Simulation summary

bare Mo(110), intact adsorbed SiMe3(NMe2), coverage 0.89 per nm² by r2SCAN on r2SCAN+rVV10 geometries (remark: at best metastable, as a reacted form is lower) → surface work function in the presence of the adsorbate 3.24 eV
clean (110) surface of RuAl, intact adsorbed HCl, coverage 1.00 per nm² by r2SCAN on r2SCAN+rVV10 geometries (remark: at best metastable, as a reacted form is lower) → surface work function in the presence of the adsorbate 4.30 eV
Ru(0001) with a quarter monolayer of atomic oxygen adsorbed at hcp hollows in a (2×2) arrangement, intact adsorbed tricarbonyl(1,3-cyclohexadiene)ruthenium, coverage 0.99 per nm² by r2SCAN on r2SCAN+rVV10 geometries → surface work function in the presence of the adsorbate 4.25 eV
bare Rh(111) surface, intact adsorbed O3, coverage 1.01 per nm² by r2SCAN on r2SCAN+rVV10 geometries (remark: at best metastable, as a reacted form is lower) → surface work function in the presence of the adsorbate 5.60 eV
clean C54-TiSi₂(001), intact adsorbed ZnEt2, coverage 0.64 per nm² by r2SCAN on r2SCAN+rVV10 geometries (remark: the thin slab distorts; the surface is metastable, as it has a lower form) → surface work function in the presence of the adsorbate 3.66 eV
bare W(110) surface, reacted hexafluorobutadiene (split into 3 × F (on W) and C4F3 (on W)), coverage 0.88 per nm² by r2SCAN on r2SCAN+rVV10 geometries (remark: other products may be lower) → surface work function in the presence of the adsorbate 5.49 eV
Ir(111), with a quarter layer of O in fcc hollows (2×2), intact adsorbed Zr(NMe2)4, coverage 0.98 per nm² by r2SCAN on r2SCAN+rVV10 geometries → surface work function in the presence of the adsorbate 4.10 eV
bare Co(0001) surface, reacted Pt(MeCp)Me3 (split into C7H10Pt (on Co) and 2 × CH3 (on Co)), coverage 1.19 per nm² by r2SCAN on r2SCAN+rVV10 geometries (remark: other products may be lower) → surface work function in the presence of the adsorbate 3.75 eV
bare TiN(100), intact adsorbed EtOH, coverage 0.86 per nm² by r2SCAN on r2SCAN+rVV10 geometries → surface work function in the presence of the adsorbate 2.33 eV
bare Cu(111), reacted AlH3(NEtMe2) (split into C4H13AlN (on Cu) and H (on Cu)), coverage 1.14 per nm² by r2SCAN on r2SCAN+rVV10 geometries (remark: other products may be lower) → surface work function in the presence of the adsorbate 3.01 eV
clean CoSi₂(111) with the surface stacking sequence Si/Co/Si, reacted Sn(NMe2)4 (split into C6H18N3Sn (on Co and Si) and C2H6N (on Si)), coverage 0.91 per nm² by r2SCAN on r2SCAN+rVV10 geometries (remark: other products may be lower) → surface work function in the presence of the adsorbate 3.35 eV
NiSi(010) (clean surface, Pnma indexing, b = shortest axis), reacted Si2Cl6 (split into Cl4Si2 (on Ni and Si) and 2 × Cl (on Si)), coverage 0.89 per nm² by r2SCAN on r2SCAN+rVV10 geometries (remark: the thin slab distorts; the surface is metastable, as it has a lower form; other products may be lower) → surface work function in the presence of the adsorbate 5.09 eV